CsTlF2 (001) [C2/m, no. 12] (thickness t = 10.8 Å) was studied in PBEsol, where its ionization energy equals 5.52 eV.
Within r2SCAN, YAgS2 (100) [C2/m, no. 12] (thickness t = 13.0 Å) is found to have an ionization energy of 5.16 eV.
As measured, HgSe (F-43m) has an ionisation energy of 5.8 eV (photoelectric threshold). Within rVV10, a sheet of HgSe [Pnma] (3 layers) is found to have an ionization energy of 5.27 eV.
Within LDA, the (101) surface of BaZnSe2 [P42/m] (8.5 Å film) is found to have an ionization energy of 5.27 eV.